According to r2SCAN, an In atom (with a share of the trapped electrons; neighbours O at 2.14, 2.20, 2.28, 2.34, 2.53 and 2.62 Å; nearest metal In at 2.69 Å; 2.66 Å from the defect) at interstitial H (charge -1; as a hydroxyl; nearest metals Ga at 2.4 Å, Ga at 2.6 Å, In at 2.7 Å, Ga at 2.9 Å and In at 2.9 Å) in amorphous In-Ga mixed oxide with a molar In-to-Ga ratio of 1:2 (remark: not checked against measurements; a learned potential made the glass; metals trap two of the electrons, and in HSE06 such forms are almost never as stable as charge +1; includes a lasting rearrangement of the glass; without the cell's charged background, about 0.2 eV higher per unit of positive charge; with the core hole its sign may differ) has an initial-state In 1s core-level binding energy shift relative to the In average in the defect-free film of 0.29 eV and an In 1s BE shift (initial state only, same atom, defective minus pristine) of 0.38 eV.

At the r2SCAN level, an In atom (neighbours O at 2.07, 2.07, 2.12 and 2.17 Å; H at 1.88 Å; nearest metal In at 3.14 Å; 1.88 Å from the defect) at an O vacancy holding one H (charge +1; as H on metal; the missing O was bonded to 3 In; nearest metals In at 2.1 Å, In at 2.2 Å, In at 2.5 Å, Zn at 3.1 Å and Zn at 3.1 Å) in amorphous In-Zn mixed oxide with a molar In-to-Zn ratio of 2:1 (remark: not checked against measurements; a learned potential made the glass; without the cell's charged background, about 0.2 eV higher per unit of positive charge; with the core hole its sign may differ) shows an initial-state In 1s core-level binding energy shift relative to the In average in the defect-free film of 0.06 eV and an In 1s BE shift (initial state only, same atom, defective minus pristine) of 0.42 eV.

According to r2SCAN, an In atom (bonded to 5 O; 2.94 Å from the defect) at interstitial H (charge -1; as a hydroxyl; nearest metals Zn at 2.5 Å, In at 2.7 Å, In at 2.9 Å, In at 2.9 Å and In at 3.1 Å) in amorphous In-Zn oxide (In:Zn = 5:1) (remark: not checked against measurements; a learned potential made the glass; it may ionize in a larger cell; metals trap two of the electrons, and in HSE06 such forms are almost never as stable as charge +1; includes a lasting rearrangement of the glass; without the cell's charged background, about 0.2 eV higher per unit of positive charge; with the core hole its sign may differ) has an initial-state In 1s core-level binding energy shift relative to the In average in the defect-free film of 0.35 eV and an In 1s BE shift (initial state only, same atom, defective minus pristine) of 0.14 eV.